DFT results

Calculations on SnHg2STe2 in P-3m1 with rSCAN yield a computed Eg of 0.00 eV.
With PET-OMAD-S+D3(BJ) (machine-learned potential), we obtain for Zr2Sn2S7Se in #156 a formation enthalpy of -1.11 eV/atom.
With MACE-MPA-0 (machine-learned potential), we obtain for Ta4W5 in #139 a Hill shear modulus of 107.8 GPa, an isotropic Young's modulus in the Voigt–Reuss–Hill (VRH) scheme of 290.1 GPa, an elastic stiffness c11 of 476.9 GPa, an elastic stiffness c12 of 230.9 GPa, an elastic stiffness c13 of 222.2 GPa and an elastic stiffness c33 of 506.0 GPa.
With DFT-HSE06, we obtain for TiRhCoGe in R3m (+1.6% biaxial strain in the (0001) plane, other dimensions held) a computed Eg of 0.85 eV.
Calculations on Ba2CaB2Se6 in #12 with DFT-r2SCAN yield a direction-averaged hole mass mh (harmonic mean) of 0.595 m0.
With GW (G0W0 from r²SCAN), we obtain for Ag7Zr6F31 in #148 (uniaxial strain ε = -0.5% along [11-20]) a computed Eg of 5.81 eV.
With DFT-HSE06, we obtain for In3Al2PSb4 in #5 (under biaxial strain of -1.5% in the (001) plane) a computed Eg of 1.26 eV.
Calculations on Sr2PtAuIn12 in #139 with HSE03 yield a mean density of states in a window of roughly ±0.4 eV centred on EF of 0.290 states/eV per atom.
Calculations on RhGe2 in #225 with DFT-HSE06 yield an average volume per atom of 16.9 Å3/atom.
With r²SCAN+D3(BJ), we obtain for C4H5BrN2O in #2 (under 3 GPa pressure) (remark: doubtful) an average electron effective mass of 2.27 m0.
With DFT-HSE06, we obtain for MgZn2WN4 in #121 a computed Eg of 3.55 eV.
Calculations on AlInB8P6Sb4 in #6 (uniaxial strain ε = +2% along [010]) with DFT-HSE06 yield a computed Eg of 0.82 eV.
Calculations on Pt2NiAl3 in #122 with DFT-PBEsol yield a mean density of states in a window of roughly ±0.4 eV centred on EF of 0.569 states/eV per atom and a total energy with respect to the P-4m2-ordered phase of 7.429 meV atom⁻¹.
With rev-vdW-DF2, we obtain for Hg3GeO4 in #1 (+1.5% biaxial (100) strain at constant perpendicular cell length) an energy relative to the unstrained structure of 3.851 meV atom⁻¹ and a mean in-plane stress σ∥ (positive = tensile) of 2.504 GPa.
With rMS-RPBEl, we obtain for Mg2MnCl6 in C2/m (spins alternating (010) planes) a largest on-site spin moment of 4.524 Bohr magnetons.
Calculations on ScCoZn in #74 (under biaxial strain of -1% in the (100) plane) with DFT-r2SCAN yield a mean density of states in a window of roughly ±0.2 eV centred on EF of 0.664 states/eV per atom, an energy relative to the unstrained structure of 2.104 meV atom⁻¹ and a mean in-plane stress σ∥ (positive = tensile) of -2.114 GPa.